CdMg2CaSe4 (I4/mmm) by r2SCAN meta-GGA -> VRH shear modulus G 37.46 GPa, isotropic Young's modulus in the Voigt–Reuss–Hill (VRH) scheme 93.76 GPa, C11 116.0 GPa, C12 31.76 GPa, C13 37.41 GPa, C33 121.3 GPa